Simulation summary

Compound  Space group  Functional  Result
LaMoN3  R3c  DFT-r2SCAN  first-order pressure coefficient of the electronic gap -12.4 meV/GPa; theoretical hydrostatic deformation potential of the gap (dE_g/dlnV) 1.83 eV; theoretical volume deformation potential of the minimum direct band gap 3.47 eV; modulus of hydrostatic compression 148 GPa
ScNi₃Zn₂  P6/mmm  DFT-r2SCAN  n(Sc 3d) per atom summed over filled states 1.9; mean energy of the filled scandium 3d states measured from the Fermi level -2.24 eV; n(Ni 3d) per atom summed over filled states 9.0; mean energy of the filled nickel 3d states measured from the Fermi level -1.83 eV; n(Zn 3d) per atom summed over filled states 9.9; mean energy of the filled zinc 3d states measured from the Fermi level -7.52 eV
Sr₂Ni₃F₁₀  C2/m  r2SCAN+U shifted to the HSE06 gap  n(0) 1.54; ε∞ 2.38; index of refraction at 589 nm 1.55; birefringence in the long-wavelength limit 0.006; refractive-index anisotropy at 589 nm 0.006; Abbe number Vd 77
Pd₉AuTe₂  P4/mmm  DFT-r2SCAN  absorptive part of the interband relative permittivity at 0.5 eV 62; absorptive part of the interband relative permittivity at 0.75 eV 62; absorptive part of the interband relative permittivity at 1 eV 60; absorptive part of the interband relative permittivity at 1.25 eV 52; absorptive part of the interband relative permittivity at 1.5 eV 37; absorptive part of the interband relative permittivity at 2 eV 26
Rb₄Sr₃UO₈  R-3m  DFT-r2SCAN  hole effective mass in the ab plane 1.9 m_e; hole effective mass along the c axis 2.4 m_e
Bi5O7F  P-1  r2SCAN+rVV10  EFG Vzz (F) -2.81 ×10²¹ V/m²; asymmetry parameter η of the F EFG tensor 0.58
C₄H₁₄N₂O₆S₂Zn  C2/c  r2SCAN+rVV10 shifted to the HSE06 gap  E_onset (direct absorption, α = 1/μm) 6.26 eV; theoretical energy difference ΔE (absorption onset minus band gap) 0.04 eV; E_onset (direct absorption, α = 10/μm) 6.47 eV; α at 589 nm (direct transitions only) 0.00 per μm; maximum theoretical PV efficiency for a 0.5-micrometer-thick absorber (direct absorption only) 0.0 %
LaMoO₄Br  Pc  r2SCAN shifted to the HSE06 gap  n(0) 2.14; ε∞ 4.59; index of refraction at 589 nm 2.21; birefringence in the long-wavelength limit 0.059; refractive-index anisotropy at 589 nm 0.068; Abbe number Vd 23